First-principles data

Task: estimate the GGA-PBEsol result for triclinic MgGaAlSe3Te (P1).
Answer: mean electron effective mass 0.19 electron masses